When Cd2ZnS3 (I-4m2) (uniaxial strain ε = +1% along [100]) is calculated with Stillinger-Weber (force field), the atomic volume is 23.1 A^3/atom.